G0W0@r²SCAN (with r²SCAN's spin-orbit coupling added) predicts that trigonal Al1 Ge1 O3 (P-31m, no. 162) has a calculated direct bandgap E<sub>g</sub>,dir (G0W0 with SOC) of 6.24 eV and a calculated minimum direct gap minus fundamental gap from G0W0 with spin-orbit coupling of 0.00 eV. vdW-DF-cx gives rhombohedral Bi2 Mg1 Te4 (R-3m, no. 166) an atomic volume of 32 Å³ per atom.